Computed values

compound; symmetry; case; method; remark; result
C16H22S8; P-1, #2; -; HSE06+D3(BJ); doubtful: the cell isn't fully relaxed; energy of formation -0.03 eV per atom
HfPdCuIn; F-43m, #216; -; WC; -; "density of states within about 0.2 eV of the Fermi level 0.386 states/eV per atom; mean Fermi velocity 5.273 10⁵ m/s"
AgPbSeF; P4/nmm; -1% biaxial strain in the (001) plane; GGA-PBEsol; -; theoretical smallest direct gap 1.503 eV
CaCo2AsP; I4mm, #107; -; GGA-PBEsol; -; "density of states within about 0.2 eV of the Fermi level 0.570 states/eV per atom; spin polarisation near the Fermi level 28.43 %; largest spin moment on one atom 0.552 μB"
Pb5Ge6C; Pm; on the lattice of Sn5Ge6C; r²SCAN; -; density of states within about 0.4 eV of the Fermi level 0.333 states/eV per atom
Be2Ag4SiGeS8; Amm2, #38; -; LAK; doubtful: it includes the strain energy of another functional's geometry; energy of formation -0.60 eV per atom
La3BiSe2; P-3m1, #164; under 1.5 GPa; GGA-PBEsol; -; density of states within about 0.2 eV of the Fermi level 0.470 states/eV per atom
Fe4CoNi15; P4/mmm, #123; -; r²SCAN; -; lowest optical phonon at the zone centre (negative if imaginary) 72.63 cm⁻¹
TiTa2NbS8; P2/m; -; rVV10; -; density of states within about 0.4 eV of the Fermi level 0.515 states/eV per atom
Sc3Hf2TaIr6; Cmmm; -; SevenNet-l3i5 (machine-learned potential); -; energy of formation -0.95 eV per atom
NbPt2Ni; I4/mmm, #139; -; GGA-PBEsol; -; elastic Debye temperature 377.8 K
NiCo6Ag; P4/mmm, #123; under 6 GPa; PBEsol+DMFT; -; "largest lasting moment of a d shell in the paramagnet 1.315 μB; largest instantaneous moment of a d shell 1.762 μB; mass enhancement of the quasiparticles 3.171"